Calculated properties

- perovskite YRuO₃: AM05 magnetic moment per atom 0.18 μB/atom
- MgCuF₄ (#14): PBEsol+SOC magnetic moment per atom 0.17 μB/atom
- Ag₂CdVTe₄ (#121), uniaxially strained by -0.5% along [001]: PBEsol magnetic moment per atom 0.12 μB/atom
- CoCu₄In (#216): LDA+SOC (remark: not the ground state) magnetic moment per atom 0.13 μB/atom
- MnAl (manganese aluminum) (#123): HSE06 magnetic moment per atom 1.84 μB/atom
- CoNiCu₂ (#119): WC magnetic moment per atom 0.53 μB/atom
- VRuPtAu (#47), biaxially strained by -1.5% in the (100) plane: PBEsol magnetic moment per atom 0.12 μB/atom
- FeAl (iron monoaluminide) (#74), P = 6 GPa: AM05 magnetic moment per atom 0.00 μB/atom
- CrFe₄Cu (#216): HSEsol magnetic moment per atom 2.66 μB/atom
- Ni₃AgN (#221), biaxially strained by -1.5% in the (001) plane: HSE06 magnetic moment per atom 0.26 μB/atom
- RbCrS₂ (#160), +2% biaxial (101̄0) strain at constant perpendicular cell length: rVV10+U magnetic moment per atom 0.75 μB/atom
- Ba2TiMnO6 (Fm-3m): PBEsol+U (remark: not the ground state) magnetic moment per atom 0.30 μB/atom
- LuFeNO (#123): M06-SX magnetic moment per atom 1.00 μB/atom
- Sc₃CoIn₂ (#123): PBEsol+SOC magnetic moment per atom 0.06 μB/atom
- VWSe₂Te₂ (#156): MS-PBEl magnetic moment per atom 0.16 μB/atom
- MnAu₂Ga (#225), uniaxially strained by +1.2% along [110]: PBEsol magnetic moment per atom 0.97 μB/atom
- MgRuSn₂O₆ (#12): r2SCAN (remark: doubtful: it relaxed to a cell whose proportions differ from the given one's by over 8%) magnetic moment per atom 0.01 μB/atom
- CoCrN2 (P63mc), on the lattice of CoMoN2: HSE06 magnetic moment per atom 0.75 μB/atom
- spinel MgV2O4 (Fd-3m), -1.6% uniaxial strain along [001]: HSE06 (remark: not the ground state) magnetic moment per atom 0.57 μB/atom
- Re₃S₃SeTe₂ (#8): LDA magnetic moment per atom 0.00 μB/atom
- spinel CuGa2O4 (Fd-3m): HLE17 magnetic moment per atom 0.14 μB/atom
- Mn₆SSe₂Te₃ (#6), in the unit cell of Mg₆SSe₂Te₃: PBEsol magnetic moment per atom 2.48 μB/atom
- HfV₂Mn₃ (#123): r2SCAN (remark: doubtful) magnetic moment per atom 0.53 μB/atom
- CoCrF₆ (#148), in the unit cell of CoWF₆: MVS magnetic moment per atom 0.79 μB/atom